DFT results

ZrTi3B8 (P6/mmm)
functional: r²SCAN
electrical resistivity of a square nanowire 8 nm wide at 300 K (r2SCAN): 26.6 μΩ·cm

Mg3BiN (Pm-3m)
functional: r²SCAN+rVV10
mean atomic volume: 16.9 Å³ per atom

CuMoO<sub>4</sub> (copper molybdate) (Cm)
functional: r²SCAN
maximum on-site magnetic moment: 0.58 μ_B
net magnetization: 0.00 T
energy advantage of parallel spin alignment over the best alternative arrangement: -81 meV per magnetic atom

KGeSb (Pnma)
functional: HSE06
theoretical direct band gap: 1.65 eV